DFT-HSE06 run on SiO2 [P1], neutral Fe interstitial, 48-atom cell finished: maximum host-atom displacement = 0.058 angstrom
DFT-r2SCAN run on NaAuPbSe2 [P-1, #2], neutral native gold interstitial (Au_i), 30 atoms per supercell finished: maximum host-atom displacement = 0.589 angstrom